When Ti(0001) on NaI(100), fit 2 is calculated with r²SCAN+rVV10, the minimum atom–atom distance between film and substrate is 2.92 Å and the interface dipole Δ is 2.39 eV.

When LaCuOS(102) on cubic CdS(110) is calculated with r²SCAN+rVV10, the ideal work of separation (W_sep) is 0.844 J m-2, the minimum atom–atom distance between film and substrate is 2.25 Å and the interface dipole Δ is -1.21 eV.

We ran a dielectric-dependent hybrid + SOC on the NaSbO₃/PbTiO₃ heterojunction (substrate: CaZr₀.₅Ge₀.₅O₃(001)) and found that its valence band lineup (first layer measured from the second layer) is -2.17 eV, its theoretical band gap Eg of the first layer is 3.59 eV and its theoretical band gap Eg of the second layer is 2.32 eV.

When HgCdTe₂(100) [zincblende (110)] with a RbCl(110) overlayer, fit 2 is calculated with r²SCAN+rVV10 with HSE06 band edges, the valence band lineup (film measured from the substrate) is -3.41 eV and the conduction band lineup (film measured from the substrate) is 2.45 eV.

We ran r²SCAN+rVV10 with HSE06 band edges on F-43m InP(111)B on P63/mmc InSe(0001) and found that its valence band lineup (film measured from the substrate) is 1.10 eV and its conduction band lineup (film measured from the substrate) is 1.36 eV.

When cubic TaN(100) on top of MgO(100), fit 2 is calculated with r²SCAN+rVV10 with HSE06 band edges (remark: this method failed a lab check: a barrier's change between two metals on one substrate), the Schottky barrier Φn is 1.36 eV and the Schottky barrier Φp is 5.34 eV.

We ran DFT-r2SCAN on Ta₆CoB₂ (P6̄2m, no. 189) and found that its lattice mismatch strain on ZnO(0001) (best symmetry-preserving match) is 3.2 %, its minimal coincident interface area (MCIA) with ZnO(0001) at 2% tolerance is 118 Å², its misfit strain for the best simple symmetry-preserving match to ZnO(0001) is 3.2 % and its lattice mismatch strain with the ZnO(0001) substrate at the best simple match is 3.2 %.

We ran DFT-r2SCAN on the Ag/Ta interface and found that its excess energy per unit interface area is 0.917 J m-2 and its W_sep is 2.56 J m-2.

We ran DFT-r2SCAN on TiTa₃ (Immm, no. 71) and found that its G is 46 GPa and its Young modulus is 126 GPa.

We ran DFT-r2SCAN on Ca2Bi2O7 (Fd-3m) and found that its calculated density is 6.50 g/cc, its decomposition energy (negative if stable) is 20 meV per atom and its cohesive energy Ec is 4.44 eV atom⁻¹.

When Ca₂Hf₃O₈ (C2/m, no. 12) is calculated with DFT-HSE06, the theoretical direct gap Eg^dir is 5.96 eV.

We ran r²SCAN+rVV10 with HSE06 band edges on Y₂MoO₆(010) with a GdNbO₄(010) overlayer (remark: 4f levels left out) and found that its valence band lineup (film measured from the substrate) is -0.502 eV and its conduction band lineup (film measured from the substrate) is 1.35 eV.

We ran DFT-r2SCAN on MnFe₄CoRh₂ (P4/nmm, no. 129) and found that its B0 is 183 GPa.

When Cu₂Mg₇S₈ (P3̄m1, no. 164) is calculated with DFT-PBEsol, the atomic volume is 16.8 A^3/atom.

We ran r²SCAN+rVV10 with HSE06 band edges on InSe(0001) [P6₃/mmc] with a La₄Ti₃O₁₂(011̄2) overlayer and found that its valence band lineup (film measured from the substrate) is 0.118 eV and its conduction band lineup (film measured from the substrate) is 3.49 eV.

When Cd3Te2Se (Cc) is calculated with DFT-HSE06, the p-type Fermi surface complexity factor calculated with the HSE06 hybrid functional is 1.2, the HSE06 hole effective mass along the lightest direction is 0.42 m₀, the HSE06-calculated hole mass mh along the highest-mass direction is 0.68 m₀, the minimum vertical separation between the two highest valence bands near the VBM (HSE06) is 0.04 eV, the assured Nv*K* for holes (HSE06) is 1.2 and the assured hole density-of-states effective mass (HSE06) is 0.63 m₀.

We ran HSE06 with r²SCAN's spin-orbit shift on WSSe on WSe2 and found that its theoretical band gap Eg of the bottom layer is 1.72 eV and its theoretical band gap Eg of the top layer is 1.90 eV.

We ran r²SCAN+rVV10 on MgF₂(100) on Lu₂SiO₅(201̄), fit 2 and found that its ideal work of separation (W_sep) is 1.11 J m-2, its minimum atom–atom distance between film and substrate is 1.91 Å and its interface dipole Δ is 0.722 eV.

We ran r²SCAN+rVV10 on AgAlS₂(101) on Zn₂SnO₄(010) [spinel (110)] and found that its ideal work of separation (W_sep) is 1.32 J m-2, its minimum atom–atom distance between film and substrate is 1.72 Å and its interface dipole Δ is 0.888 eV.

When WO₃(001) with a SnO(001) overlayer is calculated with r²SCAN+rVV10 with HSE06 band edges, the valence band lineup (film measured from the substrate) is 1.89 eV and the conduction band lineup (film measured from the substrate) is 0.470 eV.

When Rb₂Se(110) with a K₂Te(110) overlayer, fit 2 is calculated with r²SCAN+rVV10 with HSE06 band edges, the valence band lineup (film measured from the substrate) is 0.262 eV and the conduction band lineup (film measured from the substrate) is 0.412 eV.

We ran r²SCAN+rVV10 on RuAl(111) on KI(100), fit 2 (remark: this method failed a lab check: work of separation) and found that its ideal work of separation (W_sep) is 0.757 J m-2.

When the Re/InGaAs₂(001) interface is calculated with r²SCAN with HSE06 band edges (remark: this method failed a lab check: a barrier's change between two contacts on one III–V crystal; this method failed a lab check: a barrier's change between two nitrides or other such compounds on Si or Ge), the Schottky barrier Φn is 0.128 eV and the Schottky barrier Φp is 0.391 eV.

We ran r²SCAN with HSE06 band edges on the Zr/InAs(110) interface (remark: this method failed a lab check: a barrier's change between two contacts on one III–V crystal; this method failed a lab check: a barrier's change between two nitrides or other such compounds on Si or Ge) and found that its Schottky barrier Φn is -0.418 eV and its Schottky barrier Φp is 0.667 eV.

We ran DFT-r2SCAN on the Au/BAs(110) interface and found that its areal energy density of the interface is 1.22 J m-2.

We ran r²SCAN+rVV10 on PtSe₂(0001) on KLaTe₂(112̄0) (remark: this method failed a lab check: work of separation) and found that its ideal work of separation (W_sep) is 0.403 J m-2.

When P-4m2 CdZnTe2(100) [zincblende (110)] on I-42d MgGeP2(110) is calculated with r²SCAN+rVV10 with HSE06 band edges, the valence band lineup (film measured from the substrate) is 0.123 eV and the conduction band lineup (film measured from the substrate) is -0.434 eV.

We ran r²SCAN+rVV10 on P42/mnm MgF2(110) on Pmc21 AlGaN2(010) [wurtzite (10-10)] and found that its ideal work of separation (W_sep) is 1.07 J m-2, its minimum atom–atom distance between film and substrate is 1.91 Å and its interface dipole Δ is 0.554 eV.

When Sc₃InB₄ (P6̄m2, no. 187) is calculated with DFT-r2SCAN, the first-step aluminum uptake by weight of starting material is 9.2 %.

We ran r²SCAN+rVV10 with HSE06 band edges on BaSnO₃(100) with a BaZrO₃(100) overlayer and found that its valence band lineup (film measured from the substrate) is 0.174 eV and its conduction band lineup (film measured from the substrate) is 2.27 eV.

When P63/mmc BN(0001) on I-42d CuAlS2(110), fit 2 is calculated with r²SCAN+rVV10 with HSE06 band edges, the valence band lineup (film measured from the substrate) is -0.112 eV and the conduction band lineup (film measured from the substrate) is 2.27 eV.

We ran r²SCAN+rVV10 on RuO₂(100) on YTaO₄(001), fit 2 (remark: this method failed a lab check: work of separation) and found that its ideal work of separation (W_sep) is 2.04 J m-2.